Relaxed structures from a DFT study of these cases:
- bis(cyclopentadienyl)nickel adsorbed on a full inhibitor layer of (dimethylamino)trimethylsilane (bound by SiMe3(NMe2) + H* → SiC3H9* + C2H7N; 2.8 per nm²) on amorphous SiO2 with 4.1 OH per nm²
- the reaction O-H* + NiCp2 → O-Ni(C5H5)* + CpH (NiCp2 = bis(cyclopentadienyl)nickel) at a full inhibitor layer of (dimethylamino)trimethylsilane (bound by SiMe3(NMe2) + H* → SiC3H9* + C2H7N; 2.8 per nm²) on amorphous SiO2 with 4.1 OH per nm²
- the reaction O-[C3H9Si]* + NiCp2 → O-Ni(C5H5)* + [C3H9Si]C5H5 (NiCp2 = bis(cyclopentadienyl)nickel) at a full inhibitor layer of (dimethylamino)trimethylsilane (bound by SiMe3(NMe2) + H* → SiC3H9* + C2H7N; 2.8 per nm²) on amorphous SiO2 with 4.1 OH per nm²
- bis(cyclopentadienyl)nickel adsorbed on a full inhibitor layer of (dimethylamino)trimethylsilane (bound by SiMe3(NMe2) + H* → SiC3H9* + C2H7N; 2.8 per nm²), less one molecule per cell, on amorphous SiO2 with 4.1 OH per nm²
- the reaction O-H* + NiCp2 → O-Ni(C5H5)* + CpH (NiCp2 = bis(cyclopentadienyl)nickel) at a full inhibitor layer of (dimethylamino)trimethylsilane (bound by SiMe3(NMe2) + H* → SiC3H9* + C2H7N; 2.8 per nm²), less one molecule per cell, on amorphous SiO2 with 4.1 OH per nm²
- the reaction O-[C3H9Si]* + NiCp2 → O-Ni(C5H5)* + [C3H9Si]C5H5 (NiCp2 = bis(cyclopentadienyl)nickel) at a full inhibitor layer of (dimethylamino)trimethylsilane (bound by SiMe3(NMe2) + H* → SiC3H9* + C2H7N; 2.8 per nm²), less one molecule per cell, on amorphous SiO2 with 4.1 OH per nm²

They can include metastable forms and reference structures, such as a clean host or a free molecule. Learned potentials proposed many of the starting structures, and made any amorphous part.

A slab (C19H46NiO60Si32, net moment 2 μB), relaxed in r2SCAN+rVV10 with the first 34 atoms held:
158
Lattice="12.0481 0 0 -0.1842 12.0409 0 0 0 27.5" pbc="T T F"
H 6.495 8.504 6
H 1.397 2.37 6.221
H 5.891 4.253 6.189
H 11.44 11.547 6.235
O 0.269 11.591 6.618
O 0.771 2.226 6.933
O 8.161 3.645 7.092
H 10.633 4.226 7.212
Si 6.606 3.958 7.436
Si 6.571 8.685 7.449
Si 0.771 0.764 7.654
O 7.192 10.182 7.743
H 2.94 4.14 7.884
Si 9.444 3.98 8.027
O 5.941 2.668 8.148
O 7.549 7.546 8.092
O 5.076 8.57 8.086
O 2.237 0.405 8.21
O 6.488 5.182 8.481
O 9.145 0.083 8.704
O 11.695 0.874 8.784
O 9.067 5.368 8.81
O 3.884 10.753 8.875
O 9.703 2.679 8.951
Si 7.654 6.183 8.968
Si 7.948 10.878 9
Si 3.326 0.06 9.347
Si 10.2 1.178 9.301
Si 4.285 9.267 9.312
O 8.806 9.659 9.647
O 2.968 8.441 9.835
O 6.863 11.426 10.101
O 5.329 9.28 10.562
O 2.308 11.819 10.685
Si 3.011 4.302 9.33
O 3.022 5.897 9.47
O 4.472 1.162 9.662
Si 5.359 2.516 9.661
O 4.375 3.743 9.989
O 1.795 3.611 10.152
O 7.281 6.458 10.511
Si 2.855 7.025 10.582
O 6.536 2.635 10.779
O 10.337 1.091 10.905
Si 9.221 9.472 11.205
O 1.415 6.796 11.293
O 10.707 10.003 11.465
O 11.737 3.267 11.562
O 4.139 7.043 11.59
Si 1.305 3.326 11.673
O 9.01 7.955 11.697
Si 7.121 11.462 11.721
O 9.046 3.173 11.75
Si 10.455 2.358 11.921
Si 7.664 7.084 11.937
Si 4.97 8.412 11.921
Si 7.607 2.45 11.978
Si 2.002 0.305 12.129
O 7.901 0.866 12.074
O 8.22 10.364 12.089
O 1.979 1.938 12.21
O 0.314 11.845 12.35
O 6.413 7.979 12.527
O 1.705 4.586 12.646
Si 1.179 6.131 12.761
Si 11.411 10.624 12.782
O 5.935 11.187 12.795
O 3.984 9.263 12.876
O 7.961 5.952 13.039
O 0.256 9.386 13.317
O 2.751 11.638 13.255
O 10.7 1.845 13.421
O 11.718 6.141 13.357
O 7.115 2.841 13.474
O 1.948 7.2 13.733
O 10.329 11.262 13.823
Si 3.355 10.301 13.953
Si 1.145 8.501 14.341
Si 5.95 11.286 14.442
Si 10.269 0.703 14.486
Si 8.321 6.19 14.61
H 4.46 3.546 14.741
O 9.672 7.089 14.678
O 6.144 0.809 14.829
Si 7.325 1.901 14.799
H 6.648 7.634 14.837
O 8.727 1.086 14.853
Si 11.203 6.611 14.854
O 2.269 9.523 14.879
H 0.584 3.328 14.98
H 5.302 5.088 14.96
O 4.523 10.735 14.962
O 7.116 10.456 15.168
O 7.086 6.941 15.343
H 1.853 2.169 15.408
O 8.71 4.834 15.386
O 0.082 7.853 15.376
C 4.753 4.3 15.479
H 8.056 4.166 15.681
O 11.168 0.756 15.806
C 1.074 2.823 15.813
H 3.837 4.733 15.886
H 10.562 4.884 16.02
O 11.352 5.44 15.951
O 7.132 2.858 16.088
H 9.385 8.683 16.337
H 1.558 3.593 16.421
H 2.025 6.295 16.494
H 9.984 10.34 16.454
Si 11.93 1.826 16.833
Si 5.754 3.518 16.836
Si 7.537 10.27 16.789
C 9.271 9.625 16.871
H 4.461 1.401 16.989
H 9.829 3.179 16.961
H 6.399 8.104 17.231
H 8.381 0.576 17.345
H 2.889 10.033 17.29
H 0.276 9.393 17.351
H 5.282 9.464 17.42
C 2.251 6.189 17.544
H 6.65 0.323 17.6
H 6.89 5.588 17.612
C 6.307 9.126 17.595
H 1.633 0.297 17.692
C 4.737 2.208 17.673
C 10.585 2.82 17.663
H 4.409 6.746 17.658
C 7.449 11.901 17.686
H 9.544 9.462 17.917
H 3.811 2.678 18.018
C 0.807 0.867 18.119
C 6.498 4.682 18.077
H 10.993 3.679 18.2
C 3.509 6.425 18.16
C 0.93 9.482 18.205
C 2.311 9.819 18.176
H 10.065 2.189 18.39
H 0.278 5.62 18.393
H 5.23 1.775 18.545
H 7.323 4.178 18.589
C 1.323 5.826 18.557
H 0.168 0.162 18.655
H 6.469 9.115 18.677
H 7.627 11.714 18.749
H 5.762 4.975 18.826
H 1.229 1.56 18.854
Ni 2.074 7.826 18.953
C 2.796 9.799 19.512
C 3.361 6.203 19.557
C 0.563 9.252 19.558
C 2.01 5.833 19.802
H 3.813 9.989 19.819
H 11.634 8.956 19.908
H 4.132 6.32 20.304
C 1.717 9.447 20.366
H 1.577 5.615 20.766
H 1.769 9.324 21.437

A slab (C19H46NiO60Si32, net moment 2 μB), relaxed in r2SCAN+rVV10 with the first 34 atoms held:
158
Lattice="12.0481 0 0 -0.1842 12.0409 0 0 0 27.5" pbc="T T F"
H 6.495 8.504 6
H 1.397 2.37 6.221
H 5.891 4.253 6.189
H 11.44 11.547 6.235
O 0.269 11.591 6.618
O 0.771 2.226 6.933
O 8.161 3.645 7.092
H 10.633 4.226 7.212
Si 6.606 3.958 7.436
Si 6.571 8.685 7.449
Si 0.771 0.764 7.654
O 7.192 10.182 7.743
H 2.94 4.14 7.884
Si 9.444 3.98 8.027
O 5.941 2.668 8.148
O 7.549 7.546 8.092
O 5.076 8.57 8.086
O 2.237 0.405 8.21
O 6.488 5.182 8.481
O 9.145 0.083 8.704
O 11.695 0.874 8.784
O 9.067 5.368 8.81
O 3.884 10.753 8.875
O 9.703 2.679 8.951
Si 7.654 6.183 8.968
Si 7.948 10.878 9
Si 3.326 0.06 9.347
Si 10.2 1.178 9.301
Si 4.285 9.267 9.312
O 8.806 9.659 9.647
O 2.968 8.441 9.835
O 6.863 11.426 10.101
O 5.329 9.28 10.562
O 2.308 11.819 10.685
Si 3.015 4.302 9.327
O 3.043 5.898 9.451
O 4.472 1.16 9.661
Si 5.357 2.515 9.657
O 4.375 3.74 9.991
O 1.797 3.617 10.148
O 7.287 6.452 10.515
Si 2.863 7.019 10.568
O 6.542 2.637 10.761
O 10.338 1.097 10.906
Si 9.209 9.477 11.213
O 1.416 6.776 11.258
O 10.689 10.008 11.508
O 11.738 3.274 11.551
O 4.139 7.039 11.584
O 9.044 3.186 11.74
Si 1.305 3.324 11.667
O 9.004 7.959 11.703
Si 7.112 11.476 11.719
Si 10.452 2.372 11.913
Si 7.666 7.078 11.943
Si 4.969 8.408 11.92
Si 7.604 2.462 11.966
Si 1.99 0.293 12.128
O 7.901 0.878 12.069
O 8.2 10.366 12.093
O 1.969 1.928 12.2
O 0.304 11.832 12.363
O 6.409 7.967 12.53
O 1.712 4.581 12.642
Si 1.185 6.128 12.733
Si 11.382 10.638 12.827
O 5.91 11.218 12.778
O 3.987 9.257 12.88
O 7.974 5.952 13.05
O 11.722 6.142 13.318
O 2.728 11.618 13.258
O 10.693 1.877 13.421
O 7.086 2.874 13.444
O 0.196 9.396 13.412
O 1.947 7.213 13.691
O 10.313 11.314 13.859
Si 3.347 10.287 13.958
Si 1.136 8.477 14.36
Si 5.922 11.329 14.424
Si 10.222 0.763 14.496
H 4.324 3.495 14.625
Si 8.338 6.177 14.624
H 5.287 4.975 14.715
O 9.706 7.049 14.706
O 6.091 0.854 14.802
O 8.674 1.136 14.827
Si 7.273 1.947 14.78
Si 11.232 6.545 14.841
H 6.639 7.594 14.817
O 2.273 9.495 14.892
H 1.952 1.793 14.975
O 4.511 10.75 14.956
H 0.846 3.172 15.119
O 7.108 10.525 15.142
C 4.678 4.281 15.298
O 8.713 4.815 15.401
O 7.114 6.949 15.352
O 0.129 7.756 15.408
C 1.403 2.42 15.683
H 8.048 4.166 15.718
H 3.806 4.83 15.661
O 11.37 5.29 15.85
O 11.045 0.883 15.854
H 10.542 4.782 15.895
O 7.06 2.909 16.063
H 2.142 2.951 16.287
H 9.267 8.626 16.346
H 9.94 10.256 16.41
Si 5.638 3.576 16.725
H 1.25 11.276 16.655
Si 0.27 1.422 16.766
Si 7.503 10.316 16.765
H 4.397 1.426 16.93
H 1.639 5.364 16.903
H 3.106 7.631 16.902
C 9.198 9.587 16.853
H 6.132 8.254 17.124
H 8.499 0.568 17.342
H 6.744 5.674 17.445
C 0.944 11.962 17.449
H 5.218 9.725 17.499
H 6.747 0.447 17.551
C 4.679 2.243 17.599
C 6.201 9.25 17.563
C 2.253 5.729 17.713
C 3.01 6.932 17.72
H -0.019 9.056 17.748
C 7.506 11.951 17.662
H 11.354 3.459 17.83
C 6.239 4.84 17.935
H 9.474 9.437 17.901
H 2.029 0.204 18.002
H 3.764 2.687 18.002
H 0.289 11.417 18.132
C 11.614 2.449 18.152
H 10.782 6.741 18.256
H 5.238 1.831 18.441
H 5.396 5.249 18.495
H 10.72 1.976 18.565
H 6.931 4.384 18.648
H 6.442 9.125 18.623
C -0.034 8.548 18.698
H 7.642 11.751 18.729
H 0.289 2.541 18.966
C 2.378 5.128 18.995
C 3.595 7.078 19.006
C 11.352 7.32 18.967
Ni 1.435 7.062 19.215
H 1.898 4.218 19.317
H 4.221 7.896 19.325
C 3.206 5.963 19.796
C 0.633 8.956 19.885
H 1.243 9.839 19.998
C 11.61 6.969 20.319
H 3.481 5.786 20.824
H 11.26 6.08 20.82
C 0.383 7.979 20.887
H 0.767 7.992 21.895

A slab (C19H46NiO60Si32, net moment 2 μB), relaxed in r2SCAN+rVV10 with the first 34 atoms held:
158
Lattice="12.0481 0 0 -0.1842 12.0409 0 0 0 27.5" pbc="T T F"
H 6.495 8.504 6
H 1.397 2.37 6.221
H 5.891 4.253 6.189
H 11.44 11.547 6.235
O 0.269 11.591 6.618
O 0.771 2.226 6.933
O 8.161 3.645 7.092
H 10.633 4.226 7.212
Si 6.606 3.958 7.436
Si 6.571 8.685 7.449
Si 0.771 0.764 7.654
O 7.192 10.182 7.743
H 2.94 4.14 7.884
Si 9.444 3.98 8.027
O 5.941 2.668 8.148
O 7.549 7.546 8.092
O 5.076 8.57 8.086
O 2.237 0.405 8.21
O 6.488 5.182 8.481
O 9.145 0.083 8.704
O 11.695 0.874 8.784
O 9.067 5.368 8.81
O 3.884 10.753 8.875
O 9.703 2.679 8.951
Si 7.654 6.183 8.968
Si 7.948 10.878 9
Si 3.326 0.06 9.347
Si 10.2 1.178 9.301
Si 4.285 9.267 9.312
O 8.806 9.659 9.647
O 2.968 8.441 9.835
O 6.863 11.426 10.101
O 5.329 9.28 10.562
O 2.308 11.819 10.685
Si 3.014 4.302 9.327
O 3.043 5.898 9.451
O 4.472 1.16 9.661
Si 5.357 2.515 9.657
O 4.374 3.74 9.99
O 1.797 3.618 10.149
O 7.288 6.451 10.516
Si 2.863 7.019 10.568
O 6.542 2.637 10.761
O 10.338 1.097 10.907
Si 9.209 9.477 11.213
O 1.417 6.775 11.259
O 10.69 10.009 11.506
O 11.738 3.274 11.554
O 4.14 7.038 11.584
O 9.044 3.186 11.741
Si 1.306 3.324 11.668
O 9.005 7.959 11.703
Si 7.113 11.476 11.719
Si 10.452 2.372 11.915
Si 7.667 7.077 11.943
Si 4.97 8.407 11.92
Si 7.604 2.462 11.966
Si 1.99 0.293 12.128
O 7.902 0.879 12.069
O 8.2 10.366 12.092
O 1.969 1.927 12.199
O 0.305 11.832 12.366
O 6.409 7.965 12.53
O 1.714 4.58 12.643
Si 1.187 6.128 12.734
Si 11.38 10.638 12.827
O 5.91 11.219 12.778
O 3.988 9.256 12.881
O 7.978 5.952 13.05
O 11.725 6.14 13.322
O 2.73 11.617 13.257
O 10.691 1.876 13.422
O 7.082 2.875 13.443
O 0.192 9.396 13.414
O 1.948 7.216 13.689
O 10.306 11.313 13.854
Si 3.349 10.286 13.958
Si 1.136 8.478 14.361
Si 5.922 11.33 14.424
Si 10.216 0.761 14.495
H 4.308 3.494 14.634
Si 8.342 6.174 14.625
H 5.266 4.978 14.725
O 9.71 7.046 14.709
O 6.087 0.856 14.802
O 8.669 1.14 14.827
Si 7.268 1.95 14.78
Si 11.236 6.543 14.845
H 6.641 7.589 14.816
H 1.893 1.756 14.929
O 2.273 9.496 14.891
O 4.513 10.748 14.956
H 0.864 3.184 15.146
O 7.111 10.53 15.14
C 4.661 4.279 15.308
O 8.715 4.811 15.4
O 7.116 6.945 15.352
O 0.132 7.756 15.41
C 1.402 2.391 15.671
H 8.046 4.165 15.719
H 3.787 4.822 15.675
O 11.038 0.87 15.854
H 10.546 4.78 15.896
O 11.374 5.288 15.855
O 7.052 2.913 16.062
H 2.189 2.865 16.261
H 9.269 8.625 16.34
H 9.946 10.253 16.406
Si 5.63 3.575 16.731
H 1.289 11.291 16.687
Si 0.261 1.415 16.765
C 9.203 9.584 16.849
Si 7.51 10.318 16.763
H 4.392 1.423 16.942
H 2.999 7.438 16.853
H 1.616 5.138 17.111
H 6.13 8.26 17.114
H 8.518 0.562 17.348
H 6.736 5.673 17.45
H 6.763 0.456 17.541
H 5.224 9.734 17.493
C 0.925 11.96 17.472
C 4.679 2.238 17.609
C 6.204 9.253 17.557
C 2.955 6.815 17.735
H -0.004 9.006 17.739
C 7.516 11.952 17.661
H 11.209 3.41 17.764
C 6.228 4.841 17.939
C 2.243 5.591 17.864
H 9.478 9.432 17.896
H 3.769 2.683 18.022
H 1.97 0.209 18.081
C 11.606 2.462 18.133
H 0.241 11.392 18.107
H 10.797 6.695 18.261
H 5.247 1.825 18.445
H 5.381 5.252 18.494
H 6.444 9.123 18.616
H 10.803 1.932 18.653
H 6.914 4.387 18.659
C -0.034 8.513 18.696
H 7.64 11.752 18.73
H 0.328 2.699 18.871
C 3.573 7.1 18.981
C 11.351 7.288 18.972
C 2.431 5.117 19.191
H 4.177 7.966 19.203
Ni 1.427 7.037 19.26
H 1.997 4.225 19.616
C 3.25 6.051 19.882
C 0.613 8.941 19.887
H 1.219 9.827 19.994
C 11.59 6.957 20.333
H 11.237 6.074 20.842
H 3.562 5.981 20.913
C 0.353 7.977 20.898
H 0.721 8.007 21.911

A slab (C9H36O60Si32), relaxed in r2SCAN+rVV10 with the first 34 atoms held:
137
Lattice="12.0481 0 0 -0.1842 12.0409 0 0 0 27.5" pbc="T T F"
H 6.495 8.504 6
H 1.397 2.37 6.221
H 5.891 4.253 6.189
H 11.44 11.547 6.235
O 0.269 11.591 6.618
O 0.771 2.226 6.933
O 8.161 3.645 7.092
H 10.633 4.226 7.212
Si 6.606 3.958 7.436
Si 6.571 8.685 7.449
Si 0.771 0.764 7.654
O 7.192 10.182 7.743
H 2.94 4.14 7.884
Si 9.444 3.98 8.027
O 5.941 2.668 8.148
O 7.549 7.546 8.092
O 5.076 8.57 8.086
O 2.237 0.405 8.21
O 6.488 5.182 8.481
O 9.145 0.083 8.704
O 11.695 0.874 8.784
O 9.067 5.368 8.81
O 3.884 10.753 8.875
O 9.703 2.679 8.951
Si 7.654 6.183 8.968
Si 7.948 10.878 9
Si 3.326 0.06 9.347
Si 10.2 1.178 9.301
Si 4.285 9.267 9.312
O 8.806 9.659 9.647
O 2.968 8.441 9.835
O 6.863 11.426 10.101
O 5.329 9.28 10.562
O 2.308 11.819 10.685
Si 3.012 4.302 9.327
O 3.039 5.898 9.453
O 4.472 1.161 9.661
Si 5.356 2.516 9.656
O 4.373 3.74 9.99
O 1.795 3.614 10.148
O 7.289 6.453 10.515
Si 2.859 7.02 10.57
O 6.541 2.639 10.76
O 10.336 1.099 10.907
Si 9.212 9.479 11.212
O 1.413 6.776 11.261
O 10.692 10.013 11.502
O 11.738 3.274 11.556
O 4.138 7.037 11.584
O 9.042 3.186 11.746
Si 1.306 3.325 11.669
O 9.007 7.961 11.704
Si 7.114 11.475 11.719
Si 10.451 2.373 11.916
Si 7.67 7.078 11.943
Si 4.971 8.406 11.919
Si 7.601 2.463 11.966
Si 1.994 0.294 12.13
O 7.899 0.88 12.071
O 8.203 10.368 12.092
O 1.971 1.929 12.201
O 0.309 11.832 12.371
O 6.41 7.963 12.531
O 1.716 4.582 12.641
Si 1.184 6.129 12.737
Si 11.381 10.639 12.827
O 5.916 11.215 12.781
O 3.99 9.257 12.877
O 7.983 5.951 13.046
O 11.726 6.134 13.333
O 2.74 11.623 13.256
O 10.69 1.876 13.424
O 7.072 2.875 13.442
O 0.187 9.395 13.414
O 1.946 7.22 13.687
O 10.303 11.314 13.851
Si 3.352 10.286 13.956
Si 1.134 8.481 14.363
Si 5.928 11.324 14.427
Si 10.211 0.761 14.494
Si 8.35 6.158 14.621
H 4.259 3.503 14.66
O 9.711 7.036 14.717
O 6.085 0.851 14.805
O 8.664 1.146 14.827
Si 7.26 1.949 14.777
H 5.206 4.992 14.774
H 6.636 7.555 14.831
H 1.873 1.802 14.912
Si 11.242 6.541 14.859
O 2.271 9.502 14.883
O 4.519 10.739 14.956
O 7.121 10.532 15.147
H 0.813 3.196 15.192
C 4.614 4.275 15.348
O 8.724 4.788 15.386
O 7.115 6.907 15.359
O 0.132 7.761 15.414
C 1.377 2.398 15.681
H 8.048 4.159 15.714
H 3.735 4.801 15.729
O 11.022 0.866 15.859
H 10.569 4.779 15.927
O 11.389 5.295 15.875
O 7.031 2.913 16.061
H 2.157 2.874 16.278
H 9.961 10.198 16.343
H 9.257 8.583 16.38
H 1.317 11.263 16.523
Si 5.612 3.55 16.739
Si 0.273 1.362 16.758
C 9.221 9.567 16.842
Si 7.53 10.315 16.766
H 4.404 1.385 16.935
H 6.174 8.254 17.118
H 8.557 0.553 17.349
C 0.963 11.875 17.357
H 6.801 0.461 17.534
H 6.727 5.64 17.464
H 5.241 9.714 17.481
C 4.678 2.198 17.612
C 6.227 9.248 17.561
C 7.549 11.951 17.662
H 11.175 3.267 17.854
H 9.525 9.465 17.888
H 2.019 0.092 17.965
H 3.755 2.612 18.029
C 6.19 4.827 17.954
H 0.302 11.254 17.966
C 11.651 2.343 18.189
H 5.25 1.782 18.444
H 5.335 5.266 18.475
H 6.451 9.125 18.624
H 10.914 1.762 18.748
H 6.844 4.38 18.706
H 7.665 11.754 18.732
H 0.402 2.621 18.881

A slab (C19H46NiO60Si32), relaxed in r2SCAN+rVV10 with the first 34 atoms held:
158
Lattice="12.0481 0 0 -0.1842 12.0409 0 0 0 27.5" pbc="T T F"
H 6.495 8.504 6
H 1.397 2.37 6.221
H 5.891 4.253 6.189
H 11.44 11.547 6.235
O 0.269 11.591 6.618
O 0.771 2.226 6.933
O 8.161 3.645 7.092
H 10.633 4.226 7.212
Si 6.606 3.958 7.436
Si 6.571 8.685 7.449
Si 0.771 0.764 7.654
O 7.192 10.182 7.743
H 2.94 4.14 7.884
Si 9.444 3.98 8.027
O 5.941 2.668 8.148
O 7.549 7.546 8.092
O 5.076 8.57 8.086
O 2.237 0.405 8.21
O 6.488 5.182 8.481
O 9.145 0.083 8.704
O 11.695 0.874 8.784
O 9.067 5.368 8.81
O 3.884 10.753 8.875
O 9.703 2.679 8.951
Si 7.654 6.183 8.968
Si 7.948 10.878 9
Si 3.326 0.06 9.347
Si 10.2 1.178 9.301
Si 4.285 9.267 9.312
O 8.806 9.659 9.647
O 2.968 8.441 9.835
O 6.863 11.426 10.101
O 5.329 9.28 10.562
O 2.308 11.819 10.685
Si 3.007 4.306 9.333
O 2.995 5.899 9.483
O 4.467 1.167 9.663
Si 5.356 2.52 9.658
O 4.377 3.751 9.986
O 1.8 3.605 10.161
O 7.3 6.482 10.504
Si 2.844 7.03 10.597
O 6.541 2.634 10.768
O 10.351 1.103 10.906
Si 9.198 9.493 11.217
O 1.414 6.786 11.337
O 10.672 10.059 11.485
O 11.759 3.271 11.599
O 4.136 7.041 11.594
O 9.058 3.177 11.731
Si 1.328 3.325 11.688
O 9.031 7.977 11.723
Si 7.105 11.494 11.712
Si 10.465 2.366 11.931
Si 7.703 7.071 11.943
Si 5.002 8.391 11.925
Si 7.616 2.467 11.965
Si 2.003 0.304 12.123
O 7.92 0.884 12.078
O 8.171 10.367 12.096
O 2.011 1.936 12.218
O 0.304 11.885 12.359
O 6.435 7.93 12.524
O 1.756 4.574 12.668
O 5.862 11.294 12.733
Si 1.202 6.111 12.811
Si 11.397 10.667 12.792
O 8.077 5.871 12.934
O 4.039 9.243 12.909
O 2.744 11.599 13.227
O 0.269 9.435 13.304
O 10.708 1.831 13.427
O 7.096 2.893 13.443
O 11.782 6.047 13.494
O 1.944 7.226 13.758
O 10.334 11.293 13.866
Si 3.372 10.286 13.95
Si 1.125 8.527 14.336
Si 8.66 5.633 14.421
Si 5.913 11.381 14.376
Si 10.212 0.74 14.504
H 4.37 2.89 14.539
O 9.418 4.193 14.541
H 4.875 4.574 14.707
O 6.126 0.889 14.811
Si 7.307 1.998 14.796
O 9.701 6.827 14.805
O 8.681 1.144 14.87
O 2.279 9.523 14.887
H 2.028 0.831 14.969
Si 11.297 6.533 15.01
O 7.128 10.544 14.99
O 4.515 10.805 14.952
H 10.207 4.206 15.109
H 1.332 2.436 15.19
C 4.428 3.728 15.238
O 0.024 7.94 15.367
H 3.406 3.994 15.499
O 7.416 5.667 15.462
H 9.606 9.035 15.648
C 1.685 1.545 15.718
H 7.248 4.771 15.79
O 10.997 0.846 15.896
O 7.009 2.938 16.093
O 11.558 5.42 16.123
H 3.149 6.181 16.123
H 6.557 7.733 16.177
H 2.558 1.826 16.307
C 9.324 9.638 16.509
Si 7.51 10.005 16.517
H 0.434 10.412 16.51
H 9.891 10.568 16.468
Si 5.47 3.284 16.715
Si 0.341 0.829 16.774
H 1.538 4.169 16.784
C 6.422 8.545 16.893
H 5.373 8.855 16.86
C 2.458 6.111 16.953
H 4.652 0.956 17.065
H 8.713 6.853 17.149
H 8.906 4.176 17.346
H 1.989 8.195 17.319
C 0.54 11.131 17.323
H 5.88 5.657 17.405
H 9.64 9.105 17.408
H 7.844 0.246 17.501
C 1.99 4.816 17.542
C 1.854 7.149 17.558
C 4.825 1.834 17.689
H 1.568 11.065 17.69
C 7.167 11.348 17.766
C 5.719 4.701 17.904
H 6.62 8.146 17.893
H 6.098 11.536 17.868
H 11.797 2.896 17.977
H 2.808 4.242 17.992
Ni 11.243 5.742 17.964
C 9.192 6.33 17.959
C 9.284 4.884 18.07
H -0.131 10.817 18.127
H 3.882 2.099 18.175
C 0.022 1.881 18.273
H 5.533 1.567 18.476
H 6.584 4.507 18.545
H 4.851 4.811 18.558
C 1.013 5.245 18.604
C 0.961 6.658 18.593
H 7.541 11.04 18.748
H 11.248 1.462 18.859
H 0.902 1.939 18.92
C 9.828 6.893 19.066
C 9.967 4.571 19.245
H 9.951 7.943 19.278
H 0.63 7.28 19.415
H 0.856 4.636 19.486
H 10.221 3.586 19.602
C 10.396 5.812 19.819
H 10.992 5.916 20.714

A slab (C14H40NiO60Si32, net moment 2 μB), relaxed in r2SCAN+rVV10 with the first 34 atoms held:
147
Lattice="12.0481 0 0 -0.1842 12.0409 0 0 0 27.5" pbc="T T F"
H 6.495 8.504 6
H 1.397 2.37 6.221
H 5.891 4.253 6.189
H 11.44 11.547 6.235
O 0.269 11.591 6.618
O 0.771 2.226 6.933
O 8.161 3.645 7.092
H 10.633 4.226 7.212
Si 6.606 3.958 7.436
Si 6.571 8.685 7.449
Si 0.771 0.764 7.654
O 7.192 10.182 7.743
H 2.94 4.14 7.884
Si 9.444 3.98 8.027
O 5.941 2.668 8.148
O 7.549 7.546 8.092
O 5.076 8.57 8.086
O 2.237 0.405 8.21
O 6.488 5.182 8.481
O 9.145 0.083 8.704
O 11.695 0.874 8.784
O 9.067 5.368 8.81
O 3.884 10.753 8.875
O 9.703 2.679 8.951
Si 7.654 6.183 8.968
Si 7.948 10.878 9
Si 3.326 0.06 9.347
Si 10.2 1.178 9.301
Si 4.285 9.267 9.312
O 8.806 9.659 9.647
O 2.968 8.441 9.835
O 6.863 11.426 10.101
O 5.329 9.28 10.562
O 2.308 11.819 10.685
Si 3.009 4.301 9.325
O 3.04 5.897 9.449
O 4.47 1.159 9.659
Si 5.352 2.514 9.654
O 4.366 3.735 9.993
O 1.783 3.618 10.14
O 7.308 6.468 10.513
Si 2.865 7.018 10.566
O 6.537 2.628 10.757
O 10.341 1.101 10.908
Si 9.188 9.492 11.226
O 1.417 6.768 11.258
O 10.653 10.057 11.544
O 11.738 3.27 11.582
O 4.139 7.034 11.582
O 9.034 3.181 11.726
Si 1.308 3.319 11.663
O 9.018 7.974 11.73
Si 7.094 11.496 11.714
Si 10.441 2.372 11.924
Si 4.99 8.393 11.921
Si 7.594 2.468 11.967
Si 7.686 7.074 11.956
Si 1.99 0.287 12.125
O 7.906 0.886 12.088
O 8.157 10.366 12.099
O 1.982 1.923 12.183
O 0.299 11.848 12.389
O 6.422 7.943 12.524
O 1.74 4.571 12.636
Si 1.198 6.113 12.73
O 5.85 11.289 12.731
O 4.017 9.246 12.889
Si 11.359 10.67 12.863
O 8.023 5.905 12.997
O 2.728 11.596 13.242
O 11.745 6.09 13.34
O 10.675 1.857 13.429
O 7.037 2.904 13.427
O 0.167 9.418 13.442
O 1.932 7.219 13.685
Si 3.357 10.274 13.95
O 10.312 11.344 13.928
Si 1.122 8.48 14.359
Si 5.896 11.383 14.373
Si 10.161 0.8 14.535
H 1.317 1.449 14.484
H 4.152 3.192 14.487
O 9.326 4.149 14.502
Si 8.629 5.621 14.466
H 4.865 4.788 14.745
O 6.073 0.896 14.795
Si 7.233 2.027 14.795
O 9.735 6.765 14.838
O 8.622 1.194 14.877
Si 11.325 6.439 14.896
O 2.281 9.481 14.877
O 4.507 10.784 14.949
H 10.174 4.093 14.968
O 7.121 10.566 15
C 4.339 3.965 15.236
O 0.109 7.762 15.41
C 1.539 1.764 15.502
H 1.402 2.849 15.526
H 3.368 4.342 15.569
O 7.451 5.673 15.577
H 2.588 1.542 15.695
O 10.923 0.981 15.938
H 7.263 4.771 15.882
O 11.616 5.18 15.858
H 9.57 8.905 15.915
O 6.886 2.969 16.08
H 0.345 10.551 16.234
H 6.554 7.764 16.256
Si 7.462 10.059 16.549
H 9.871 10.552 16.477
C 9.268 9.659 16.643
Si 0.358 0.941 16.668
Si 5.337 3.336 16.671
H 4.475 0.998 16.87
C 6.379 8.598 16.938
H 5.326 8.88 16.865
C 0.586 11.213 17.066
H 1.647 11.083 17.294
H 7.824 0.312 17.493
C 4.58 1.865 17.523
H 8.71 6.878 17.55
Ni 11.005 5.191 17.551
H 6.016 5.572 17.587
H 9.506 9.286 17.643
C 7.085 11.444 17.74
H 6.021 11.684 17.747
H 3.586 2.144 17.885
H 0.007 10.872 17.928
C 5.542 4.665 17.962
H 6.558 8.241 17.957
H 0.094 2.966 18.076
H 8.403 4.306 18.227
C 9.343 6.332 18.232
C 0.231 1.896 18.262
H 4.545 4.943 18.317
H 5.178 1.575 18.39
C 9.184 4.961 18.582
H 10.966 7.786 18.721
H 6.102 4.309 18.83
C 10.536 6.805 18.846
H 7.361 11.148 18.756
H 11.438 1.545 18.865
H 1.141 1.779 18.855
C 10.269 4.592 19.425
C 11.111 5.728 19.58
H 10.444 3.614 19.842
H -0.015 5.762 20.139
